Simulation summary

Crystal & Space group & Theory & Remark & Magnetic moment [μB/atom] \\
\hline
ScPt$_8$ & I4/mmm & r2SCAN+rVV10 & - & 0.00 \\
ScGa$_3$Al$_8$P$_{12}$ & P1 & B3LYP & - & 0.00 \\
NdPt$_3$ & Pm$\bar{3}$m & LDA & 4f moments left out & 0.00 \\
SrRh$_2$Si$_2$ & I4/mmm & r2SCAN & - & 0.00 \\
Cu$_{16}$Cd$_7$NiO$_{32}$ & I$\bar{4}$ & r2SCAN+U & the magnetic order is undecided & 0.04 \\
YbAu$_3$ & Pmmn & PBEsol & - & 0.00 \\
Sr$_{16}$BiSc$_{15}$O$_{40}$ & Cm & r2SCAN & - & 0.00 \\
BiCuS & P1 & r2SCAN & - & 0.00 \\
Cu5FeO8 & P-1 & r2SCAN+U & - & 0.35 \\
Cs2NaInF6 & Fm-3m & r2SCAN0 & - & 0.00 \\
La$_3$Mg$_4$In$_4$ & Immm & r2SCAN & - & 0.00 \\
NiTaO$_4$ & I4$_1$md & r2SCAN+U & - & 0.17 \\
Ti3Tc2Cd & P4/mmm & r2SCAN & - & 0.00 \\
V$_6$NiGe & Pm$\bar{3}$ & r2SCAN & - & 0.39 \\
CdC4N2H4Cl2 & C2/m & r2SCAN+rVV10 & - & 0.00 \\
ZrTiGe & I4/mmm & r2SCAN & - & 0.00 \\
Co$_2$PdPt$_3$ & P4/mmm & r2SCAN & - & 0.94 \\
Li$_8$BiMg$_{48}$Sc$_7$O$_{64}$ & I4/mmm & r2SCAN & - & 0.00 \\
IrBe$_4$Al & F$\bar{4}$3m & r2SCAN+rVV10 & - & 0.00 \\
Sc3Sb2Se & P-3m1 & r2SCAN & - & 0.00 \\
TiFePt$_2$ & I4/mmm & r2SCAN & - & 0.67 \\
ZnSnSbAs & Cc & r2SCANh & - & 0.00 \\
SrRh$_2$Al$_3$ & P6/mmm & r2SCAN & - & 0.00 \\
ScPd$_2$In$_4$ & P4/mmm & r2SCAN & - & 0.00 \\
Li2AgIn2 & R-3m & r2SCAN & - & 0.00 \\
Ru5Si3 & Pbam & r2SCAN & - & 0.00 \\
Fe$_4$Ti$_2$O$_9$ & P$\bar{1}$ & r2SCAN+U & - & 0.00 \\
Hg7Zn24GeSe32 & Cm & HSEsol & - & 0.00 \\
ErPdP & Pnma & r2SCAN & 4f moments left out & 0.00 \\
Pb$_2$V$_3$O$_9$ & Cc & r2SCAN+U & - & 0.00 \\
Y2NpRu3 & P63/mmc & r2SCAN & - & 0.00 \\
SrErAgSe3 & Cmcm & r2SCAN+rVV10 & 4f moments left out & 0.00 \\